formula; symmetry; system; theory; remark; result
TiPdGe; #189; uniaxially strained by +1% along [1-100]; PET-OMat-S (machine-learned potential); -; "energy relative to the unstrained cell 0.623 meV/atom; uniaxial stress, positive in tension 1.244 GPa"
P3Cl14Br; #87; uniaxially strained by -3% along [110]; DFT-PBEsol; -; "energy relative to the unstrained cell 0.484 meV/atom; uniaxial stress, positive in tension -0.160 GPa"
HfFe5; #216; +2% biaxial strain in (001), no Poisson relaxation; PET-OMat-S (machine-learned potential); -; "energy relative to the unstrained cell 11.59 meV/atom; mean in-plane stress, positive in tension 7.035 GPa"
NaCaIrH6; #129; +1.6% biaxial strain in (001), no Poisson relaxation; CHGNet 0.3.0 (machine-learned potential); -; "energy relative to the unstrained cell 1.471 meV/atom; mean in-plane stress, positive in tension 1.268 GPa"
β-cristobalite SiO2; #122; sheared by +2.25% between the [100] and [001] axes; SG4; -; "energy relative to the unstrained cell 0.464 meV/atom; shear stress 0.560 GPa"
Sn4TeS7; P3m1; +3% biaxial strain in the (0001) plane; MACE-MPA-0+D3(BJ) (machine-learned potential); -; "energy relative to the unstrained cell 17.78 meV/atom; mean in-plane stress, positive in tension 3.785 GPa"
RuCo5Cu2; P-6m2; +1.12% shear strain between [11-20] and [0001]; MACE-MPA-0 (machine-learned potential); -; "energy relative to the unstrained cell 0.304 meV/atom; shear stress 0.741 GPa"
Fe3Sn; P63/mmc; -0.5% biaxial strain in the (10-10) plane; DFT-HSE06; doubtful; "energy relative to the unstrained cell 0.525 meV/atom; mean in-plane stress, positive in tension -1.032 GPa"
Ga6AlBN4As4; P1; +3% biaxial strain in the (001) plane; PET-OMat-S+D3(BJ) (machine-learned potential); -; "energy relative to the unstrained cell 16.76 meV/atom; mean in-plane stress, positive in tension 5.455 GPa"
ordered Ba0.5Sr0.5Se0.75Te0.25; #47; (001) plane strained biaxially by -1%; SevenNet-0 (machine-learned potential); -; "energy relative to the unstrained cell 1.587 meV/atom; mean in-plane stress, positive in tension -0.707 GPa"
MgV2O2F8; #12; +2% biaxial strain in (001), no Poisson relaxation; r2SCAN+D3(BJ); -; "energy relative to the unstrained cell 1.947 meV/atom; mean in-plane stress, positive in tension 1.792 GPa"
Hg3Zn3S4Se2; #156; uniaxially strained by +1.5% along [11-20]; DFT-PBEsol; -; "energy relative to the unstrained cell 0.734 meV/atom; uniaxial stress, positive in tension 0.778 GPa"
Ni2Cu; P-3m1; +0.75% biaxial strain in the (0001) plane; EAM (force field); -; "energy relative to the unstrained cell 1.329 meV/atom; mean in-plane stress, positive in tension 2.455 GPa"
Hf3AuN; #221; (110) plane strained biaxially by -2%; PET-OMat-S (machine-learned potential); -; "energy relative to the unstrained cell 12.48 meV/atom; mean in-plane stress, positive in tension -6.059 GPa"
GeSc4Se7; #164; uniaxially strained by +1.5% along [11-20]; rev-vdW-DF2; -; "energy relative to the unstrained cell 1.354 meV/atom; uniaxial stress, positive in tension 1.251 GPa"
TiPt3Al5; #44; uniaxially strained by +3% along [100]; PET-OMAD-S (machine-learned potential); -; "energy relative to the unstrained cell 5.497 meV/atom; uniaxial stress, positive in tension 3.661 GPa"
Ba2LaTaO6; R-3; +1.5% uniaxial strain along [1-100]; DFT-PBEsol; -; "energy relative to the unstrained cell -0.114 meV/atom; uniaxial stress, positive in tension 1.567 GPa"
Ba2TlPCl2; #187; (0001) plane strained biaxially by +4.5%; MACE-MPA-0 (machine-learned potential); -; "energy relative to the unstrained cell 20.15 meV/atom; mean in-plane stress, positive in tension 1.762 GPa"
Pt4CoNi; #129; sheared by +3% between the [110] and [001] axes; EAM (force field); -; "energy relative to the unstrained cell 3.538 meV/atom; shear stress 2.788 GPa"
Ru6In5Sn; Cmmm; +2% biaxial strain in the (001) plane; MACE-MPA-0 (machine-learned potential); -; "energy relative to the unstrained cell 9.750 meV/atom; mean in-plane stress, positive in tension 4.505 GPa"
Pb4Sn3S6Se; #8; uniaxially strained by +1% along [010]; SG4; -; "energy relative to the unstrained cell 0.436 meV/atom; uniaxial stress, positive in tension 0.582 GPa"
L10 FeNi; #123; uniaxially strained by +2.4% along [001]; PET-OMat-S (machine-learned potential); -; "energy relative to the unstrained cell 3.497 meV/atom; uniaxial stress, positive in tension 4.258 GPa"
ordered Hf0.25Zr0.75P; #164; sheared by +3.38% between the [11-20] and [1-100] axes; PET-MAD-S 1.6 (machine-learned potential); -; "energy relative to the unstrained cell 3.806 meV/atom; shear stress 2.038 GPa"
ZnCdHg4S2Se4; Cm; +1.5% biaxial strain in the (100) plane; vdW-DF2; -; "energy relative to the unstrained cell 2.166 meV/atom; mean in-plane stress, positive in tension 0.784 GPa"